At the LDA level, ordered Sn₀.₅Ge₀.₅Se₂ (C2/m, monoclinic) (ordered P3̄m1 structure) (remark: doubtful: it includes the strain energy of another functional's geometry) shows a relative energy E_rel (reference: C2/m ordering) of 1.950 meV/atom. According to HSE06, cubic Ag2O (Pn-3m) has a computed energy band gap of 1.2 eV. As measured, it has a band gap of 1.2 eV (300 K). According to PBE, Y₂GeHfO₇ (Cm, monoclinic) has a Debye characteristic temperature from elastic data of 371.6 K. According to r2SCAN+rVV10, ordered Ge₀.₁Si₀.₉ (R3m, rhombohedral) (lattice fixed to that of SnSi₉) has a computed energy band gap of 0.8 eV. At the PBE level, AgMg₂Li (Fm3̄m, cubic) shows an elastic constant C44 of 42.52 GPa, a polycrystalline Poisson's ratio ν (Hill average) of 0.262, a polycrystalline longitudinal elastic wave velocity v_l of 4.694 km s⁻¹, a polycrystalline shear wave velocity of 2.665 km s⁻¹ and a Debye characteristic temperature from elastic data of 332.8 K. According to LDA, fcc antimony (Fm3̄m, cubic) has a DOS within ~0.2 eV of E_F of 0.682 states/eV per atom and a mean carrier speed at the Fermi energy of 14.09 10⁵ m/s. At the PBE level, Sc₂O₂Se (I4/mmm, tetragonal) shows a cell volume per atom of 15 Å3/atom. According to PBEsol, Mg₂GeO₂Se₂ (Cm, monoclinic) (lattice fixed to that of Mg₂GeO₂S₂) has an average nearest-neighbor distance ⟨d_NN⟩ of 2.029 Å and an avg. 1NN shell distance (Se site) of 2.271 Å.